Simulation summary

formula & space group & case & functional & remark & result \\
\hline
La/F co-substituted polar orthorhombic Hf$_{0.5}$Zr$_{0.5}$O$_{2}$, La at 6.25% of the cation sublattice and F at 3.12% of the anion sublattice & - & zero external stress, one Hf$_{15}$Zr$_{15}$La$_{2}$O$_{62}$F$_{2}$ SQS supercell, one domain, index 1 for the long axis and 3 for the polar axis, pointing along P relative to fluorite & DFT (LDA) & not checked against measurements & elastic constant C44 85 GPa; elastic constant C55 85 GPa; elastic constant C66 121 GPa \\
O vacancy holding one H in amorphous In-Ga oxide (In:Ga = 1:1) & - & defect charge -1, H bridging Ga and In at 1.67 and 2.03 Å respectively, H to nearest O 2.35 Å & DFT-r2SCAN & a learned potential made the glass; this method's wavenumbers just missed their lab check & highest harmonic wavenumber of H 1491 cm-1; Bader charge of H -0.47 e \\
Mo(110)/RuAl(110) interface (bcc Mo, CsCl-type RuAl) & - & from bottom to top, interface supercell of 11:6 surface cells, strain no more than 0.6%, close-packed rows 9° off those of the crystal before & DFT-r2SCAN & an idealized interface & interlayer spacing (between the lower Mo and the upper RuAl) 2.31 Å; shortest Mo-Al distance (between the lower Mo and the upper RuAl) 2.64 Å; shortest Mo-Ru distance (between the lower Mo and the upper RuAl) 2.44 Å \\
gaseous GaMe2(CH2Ph) & - & name: (benzyl)dimethylgallium & ωB97M-V without VV10//ωB97X-D3(BJ) & - & dipole moment 0.64 D \\
N-on-O substitutional defect near the amorphous HfO$_{2}$/amorphous In$_{3}$GaZn$_{2}$O$_{8}$ heterointerface & - & 6.4 Å from interface 1 on the amorphous In$_{3}$GaZn$_{2}$O$_{8}$ side & HISS & one site in one model; a metastable level in HSE06; includes a wider rearrangement of the stack; the same calculation in HSE06 missed its lab check & transition level above valence band of amorphous In3GaZn2O8 (+1/0) 1.91 eV \\
pyrite-type NiAs2 & Pa-3 & r2SCAN structure & r²SCAN with spin–orbit coupling + Boltzmann transport with a constant mean free path & not checked against measurements & transverse orbital magnetoresistance Δρ/ρ (averaged over three axes, with field times mean free path at 100 T nm) 2.9 %; transverse orbital magnetoresistance Δρ/ρ (averaged over three axes, with field times mean free path at 1000 T nm) 120 %; longitudinal orbital magnetoresistance Δρ/ρ (averaged over three axes, with field times mean free path at 100 T nm) 0.42 %; longitudinal orbital magnetoresistance Δρ/ρ (averaged over three axes, with field times mean free path at 1000 T nm) 4.9 % \\
CpIr(CO)2/purge/O$_{3}$/purge sequence for thermal Ir ALD on Ir(211) & - & doses: 10 Pa for 2 s then 100 Pa for 10 s, with 5 s purges & a mean-field microkinetic model on rev-vdW-DF2 (worse than guessing on published processes) & this model missed its lab check; every site acts as a step edge in the model; the precursor already loosens a ligand as it lands; the model has no sink for the precursor's carbon, so any that stays limits growth; saturation is unsure, as dense layers rebuild the surface; rests on which adsorbates are assumed to crowd each other; the precursor may go on decomposing, so the real window may end far lower; the film may be impure; near this end, the outcome rests on a by-product's vapour pressure, which is very unsure & lowest temperature of the ALD window (scanned from 50 to 400 °C) 325 °C \\
β-ZrF4(100) with one added ZrF4 unit & - & reaction Zr* + 4 F* + SiCl4(g) → ZrF3Cl(g) + SiFCl3(g) at the added Zr atom (originally bonded to 6 F), 1.54 nm² cell & RPBE//r²SCAN+rVV10 & r2SCAN+rVV10 missed its lab check on which materials etch & overall reaction energy per atom removed -0.43 eV \\
Si & - & Ir on a lattice site (Ir$_{\mathrm{Si}}$), 1 × 10²⁰ cm⁻³ neutral defects, each with 1 unpaired spin & r²SCAN + T-matrix and Boltzmann transport & this method missed its lab check; leaves out scattering by the defect's spin or reorientation; rough, as its electronic state depends on the k-points & lattice thermal conductivity at 300 K (free paths limited by boundaries to 20 nm) 12.2 W/(m K); lattice thermal conductivity at 300 K (free paths limited by boundaries to 100 nm) 21.1 W/(m K); lattice thermal conductivity at 300 K (free paths limited by boundaries to 1000 nm) 28.2 W/(m K) \\
TiAl$_{3}$ & I4/mmm & O bound to the Ti vacancy & DFT-r2SCAN & not checked against measurements & log10 of the vacancies per host atom needed to trap half of the O (100 °C) -15.0; log10 of the vacancies per host atom needed to trap half of the O (400 °C) -8.5; log10 of the vacancies per host atom needed to trap half of the O (800 °C) -5.5 \\
bare rutile SnO2(110) & - & ordered monolayer of the phosphonic acid C18H39O3P (R-PO(OH)2 → RPO3H* + H*, R = octadecyl, H* on a surface anion), 4.66 molecules/nm², 2 per cell & rev-vdW-DF2 & this kind of calculation missed its lab check; sensitive to the slab's thickness; not every molecule is bonded to the surface; protons moved, so the layer isn't quite the equation's product & monolayer thickness (from the uncoated surface's top atom to the molecules', not counting H) 20.8 Å \\
β-Si$_{3}$N$_{4}$(0001) with NH$_{2}$ and NH coverages of 6.0 and 6.0 nm⁻² & - & band of the symmetric C-H stretch of CH3 bonded to C (3 modes per cell) at the reacting site after the step N-H* + Hf(NEtMe)4 → N-Hf(NEtMe)3* + HNEtMe, cell covering 1.5 square nanometres & r²SCAN+rVV10 & the product may have lower forms & mean length of the stretching bonds 1.094 Å; Cartesian force constant between the bond's two atoms (along the bond) 29.5 eV/Å² \\
Σ43 (335)[1-10] symmetric tilt grain boundary in fcc Au & - & - & DFT-r2SCAN & a lower structure may exist & radius of the largest interstitial hole, to the nearest nucleus 2.25 Å \\
zinc blende SiGe & - & Se on the Si site (Se$_{\mathrm{Si}}$), ordered compound, not a random alloy, M$_{tot}$(q = +1) = 1 μB, M$_{tot}$(q = 0) = 0 μB & DFT-HSE06 & - & mass-weighted displacement ΔQ between the charge states (+1/0) 0.53 amu^½ Å; largest displacement of an atom between the charge states (+1/0) 0.01 Å \\
4H-SiC & - & Na on the Si site (Na$_{\mathrm{Si}}$), polytype 4H, quasicubic silicon site, charge-neutral with 3 unpaired electrons, 1×10^20 defects per cm³, mean over all directions & r²SCAN + T-matrix and Boltzmann transport & this method missed its lab check; leaves out scattering by the defect's spin or reorientation; the change in the bonds probably reaches beyond the atoms calculated & lattice thermal conductivity at 300 K (with only the defect's mass change) 418 W/(m K); lattice thermal conductivity at 300 K (with only the defect's force-constant change) 174 W/(m K) \\
GaP & F-43m & antiphase boundary on (110), after sliding sideways from the ideal structure & PBEsol on r²SCAN geometries & not checked against measurements & fault energy 501 mJ/m² \\
pristine Co(0001) & - & reaction Ru(EtCp)2 → C14H17Ru* + H* (by C-H scission; Ru(EtCp)2 = bis(ethylcyclopentadienyl)ruthenium) at a full inhibitor layer of 3-hexyne (bound by hexyne → C6H9* + ½ H2; 3.4 per nm²), less one molecule per cell,, cell footprint 1.47 nm² & rev-vdW-DF2//r²SCAN+rVV10 & not checked against measurements & transition-state energy (relative to the separated reactants) 0.26 eV; activation barrier (from the adsorbed state) 0.98 eV; shift of the transition-state energy by the inhibitor (inhibited less uninhibited surface, each at its best site) 0.65 eV; reaction energy (from the separated reactants to the adsorbed products) -0.17 eV \\
second transition state in the aqueous cleavage of the Si-N bond of Si(NHSiH3)2(OH)-NHSiH3 (a cluster model of silicon nitride) by acid hydrolysis with H3O⁺ & - & 3 further explicit waters, etchant at 1 mol/L, associative path; at this point: Si-N breaks & B3LYP-D4/C-PCM & - & Si-N distance (bond to the leaving group) 2.552 Å; magnitude of the imaginary frequency 146 cm-1 \\
the gas-phase dissociative electron attachment e⁻ + Ru(OH)4 → Ru(OH)3⁻ + OH & - & - & B2GP-PLYP-D3(BJ)//ωB97X-D3(BJ) & not checked against measurements; a ground state's spin is unsure & thermochemical threshold energy at 0 K 1.48 eV \\
amorphous SiO$_{2}$ after drying, with 1.4 free OH/nm² and exposed, strained Si centers & - & C atom (in C9H17N2Zr; bonded to H, 2 C and Zr; one of 5 alike) of reacted ZrCp(NMe2)3 (split into C9H17N2Zr (on O) and C2H6N (on Si)), surface coverage 0.69 nm⁻² & r²SCAN ΔSCF on r²SCAN+rVV10 geometries & its lab check passed, but had no case like this; one small patch, and a learned potential made the glass; the surface is metastable, as it has a lower form; other products may be lower & core-level C 1s binding energy (from the vacuum level of the adsorbate-free surface, calibrated to one measured line) 289.85 eV \\
missing silicon atom on the C40 NbSi$_{2}$(11$\bar{2}$0) surface terminated by a mixed niobium–silicon layer & - & ideal bulk truncation, energetically most favorable termination & r²SCAN + transition-state theory with r²SCAN vibrations & this method missed its lab check on pure metals' adatoms; its lowest form is Si vacancy plus Si on Nb's site plus Nb on Si's site; a lower path may exist; this ideal face wouldn't be stable in equilibrium & log10 of the defect's own diffusion coefficient in cm²/s at 300 °C (across [001]) -15.4; log10 of the surface mass-transport diffusivity δD in cm³/s at 100 °C (across [001], stoichiometric crystal) -45.5; log10 of the surface mass-transport diffusivity δD in cm³/s at 300 °C (across [001], stoichiometric crystal) -32.7; log10 of the surface mass-transport diffusivity δD in cm³/s at 400 °C (across [001], stoichiometric crystal) -29.1 \\
Ca$_{3}$Hg$_{2}$ & P4/mbm & relaxed using the r2SCAN functional & LAK + Boltzmann transport with a constant mean free path & the same calculation in r2SCAN missed its lab check & ordinary weak-field Hall coefficient at 295 K (negative if electron-like) (field along a) -1.88 ×10⁻¹⁰ m³/C; ordinary weak-field Hall coefficient at 295 K (negative if electron-like) (field along c) 4.93 ×10⁻¹⁰ m³/C; ordinary weak-field Hall coefficient at 295 K (negative if electron-like) (averaged over directions) 0.388 ×10⁻¹⁰ m³/C \\
bare Ru(0001) surface & - & surface Ru atom (bonded to 9 Ru, and to Cl of the adsorbate; level with the adsorbate-free surface's top heavy atom; one of 9 alike) beside reacted PCl3 (split into P (on Ru) and 3 × Cl (on Ru)), surface coverage 0.99 nm⁻² & r²SCAN+rVV10 & other products may be lower & shortest bond length Ru-Ru 2.57 Å; longest bond length Ru-Ru 2.73 Å; bond length Ru-Cl (to the adsorbate) 2.49 Å \\
SnO2 (P42/mnm) with F on 2.08% of the O sites (1.1×10²¹ cm⁻³) & - & periodic array of neutral dopants, at the undoped r2SCAN lattice, no spin-orbit coupling & HSE06 on r²SCAN geometries & not checked against measurements & Fermi level above the conduction band edge 1.332 eV \\
gaseous GaCl2(NMe3) & - & name: dichloro(trimethylamine)gallium & PBE0-D3(BJ)//ωB97X-D3(BJ) & not checked against measurements & vertical ionization energy 7.57 eV; adiabatic ionization energy 6.33 eV; vertical electron affinity 1.14 eV; adiabatic electron affinity 2.16 eV; anion vertical detachment energy 3.05 eV \\
the gas-phase ligand exchange SiHCl3 + TiCl4 → SiCl4 + TiHCl3 & - & - & ωB97M-V//ωB97X-D3(BJ) & not checked against measurements & reaction enthalpy at 298 K 72.1 kJ/mol; Gibbs energy of reaction at 100 °C and 1 bar 71.4 kJ/mol; Gibbs energy of reaction at 200 °C and 1 bar 71.1 kJ/mol; Gibbs energy of reaction at 300 °C and 1 bar 70.8 kJ/mol; Gibbs energy of reaction at 400 °C and 1 bar 70.3 kJ/mol \\
monoclinic ZrO$_{2}$ & - & N on the O site (N$_{\mathrm{O}}$), charge +2, spin 1/2, on the O site with 3 Zr at a mean 2.09 Å, about C1 symmetry, nucleus: Zr with 7 O at 2.03 to 2.29 Å, 3.12 Å from the atom with the most spin & DD-PBE0 on HSE06 geometries & the isotropic part is numerically unsure by about 3 MHz; the isotropic part lacks core polarization & isotropic ⁹¹Zr hyperfine coupling a -18.1 MHz \\
interstitial H in non-crystalline In$_{2}$O$_{3}$ & - & structure 6, 180 atoms per cell & HSE06 (relaxed in HSE06) + transition-state theory with r²SCAN prefactors & a learned potential made the glass; the activation energy is too high, to judge by measurements & activation energy of the defect's diffusivity (charge +1, 100 to 400 °C) 1.32 eV; log10 of the diffusivity's Arrhenius prefactor in cm²/s (charge +1, 100 to 400 °C) -1.5 \\
InGaZnO$_{4}$ in the amorphous state & - & O atom (bonded to 2 In and 1 Ga; 3.91 Å from the defect) at an O vacancy holding two H (charge 0; as two H on metals; the missing O was bonded to 2 In, 1 Ga and 1 Zn; nearest metals Ga at 2.1 Å, In at 2.2 Å, Zn at 2.3 Å, In at 2.5 Å and Zn at 3.2 Å) & DFT-r2SCAN & not checked against measurements; a learned potential made the glass; with the core hole its sign may differ & initial-state O 1s binding-energy shift (relative to its element's mean in the defect-free film) -0.38 eV; initial-state O 1s binding-energy shift (relative to the same atom without the defect) 0.01 eV \\
pristine Mo(110) & - & MoO2Cl2 adsorbed on a full inhibitor layer of hexanethiol (bound by HexSH → C6H13* + S* + ½ H2; 2.6 per nm²), cell footprint 1.54 nm² & r²SCAN+rVV10 & not checked against measurements; the inhibitors move aside, over an unknown barrier & molecular adsorption energy (negative if bound) -2.51 eV \\
surface step Ir(C$_{2}$H$_{5}$)(CO)$_{3}$* + H* → Ir(CO)$_{3}$* + C$_{2}$H$_{6}$* on the Al/Ir-terminated (110) face of IrAl & - & - & r²SCAN+rVV10//rev-vdW-DF2 & this method puts whole depositions too far uphill & reaction energy (each species adsorbed separately) 0.11 eV \\
polar orthorhombic ZrO$_{2}$ with Si substituting for 3.12% of the cations & - & zero stress, one Zr$_{31}$SiO$_{64}$ SQS supercell, coherent switching, oxygen moving across the cation planes, Pbcm pathway & DFT-r2SCAN & not checked against measurements & switching barrier 154.4 meV per formula unit; energy of the reversed state relative to the start, with the dopants left in place 0.1 meV per formula unit; spontaneous polarization (half the charge switched along c) 74.4 μC/cm² \\